| formula | symmetry | case | method | remark | result |
|---|---|---|---|---|---|
| monoclinic HfO2 | P21/c | Zr on Hf's site next to interstitial O, charge +1, spin 1/2, about C1 symmetry, nucleus: O with 1 O at 1.37 Å, 2 Hf at 2.17 to 2.34 Å and 1 Zr at 2.29 Å, 1.37 Å from the atom with the most spin | HSE06 | this charge is never the stable one | isotropic part of the ¹⁷O hyperfine tensor -18.3 MHz; A_dip(¹⁷O) (A∥ = A_iso + 2A_dip) -29.7 MHz; ¹⁷O CQ -15.7 MHz; quadrupole asymmetry parameter 0.24; ∫(ρ↑ − ρ↓) dV over the atom's Voronoi cell 0.143 electrons; s-orbital spin population in the atom's PAW sphere 0.003 electrons |
| HfO4Zr | Pc, no. 7 | gallium-gallium pair (Ga_Hf–Ga_Hf), polar orthorhombic phase, Hf and Zr in alternate (001) planes, charge -1, spin 1/2, about C1 symmetry, nucleus: O with 1 Ga at 1.90 Å and 1 Zr at 2.19 Å, with the most spin | PBEsol on HSE06 geometries | this charge is never the stable one | isotropic part of the ¹⁷O hyperfine tensor -26.8 MHz; A_dip(¹⁷O) (A∥ = A_iso + 2A_dip) -88.0 MHz; ¹⁷O CQ -8.38 MHz; ∫(ρ↑ − ρ↓) dV over the atom's Voronoi cell 0.577 electrons |
| sapphire (Al2O3) | - | carbon-vacancy pair (C_Al–V_Al), charge +1, spin 3/2, about C1 symmetry, nucleus: O with 4 Al at 1.86 to 2.04 Å, 9.98 Å from the atom with the most spin | r2SCAN on HSE06 geometries | a state with opposed spins is lower; the ground state is unsure; in a test radical the isotropic part was over 25% off the all-electron value | isotropic part of the ¹⁷O hyperfine tensor -10.4 MHz; A_dip(¹⁷O) (A∥ = A_iso + 2A_dip) -8.07 MHz |
| monoclinic O2Zr | P21/c, no. 14 | silicon-yttrium pair (Si_Zr–Y_Zr), charge 0, spin 1/2, about C1 symmetry, nucleus: O with 3 Zr at 2.12 to 2.27 Å and 1 O at 2.18 Å, with the most spin | r2SCAN on HSE06 geometries | a lower, rearranged state exists; in a test radical the isotropic part was over 25% off the all-electron value | isotropic part of the ¹⁷O hyperfine tensor -71.9 MHz; A_dip(¹⁷O) (A∥ = A_iso + 2A_dip) -92.3 MHz |
| alpha-quartz GeO2 | - | nitrogen-nitrogen pair (N_O–N_O), charge +1, spin 1/2, about C1 symmetry, nucleus: O with 2 Ge at 1.73 to 1.74 Å, 3.84 Å from the atom with the most spin | DD-PBE0 on HSE06 geometries | - | isotropic part of the ¹⁷O hyperfine tensor -2.36 MHz; A_dip(¹⁷O) (A∥ = A_iso + 2A_dip) -2.69 MHz; ¹⁷O CQ -7.84 MHz; ∫(ρ↑ − ρ↓) dV over the atom's Voronoi cell 0.014 electrons |